| Formula | Symmetry | System | Theory | Phonon frequency at 50% of cumulative κ_lat (grain size 100 nm) [cm⁻¹] | Phonon frequency at 90% of cumulative κ_lat (grain size 100 nm) [cm⁻¹] |
|---|---|---|---|---|---|
| monoclinic AuSe2O5 | C2/c | temp. 300 K | r²SCAN+rVV10 | 41 | 228 |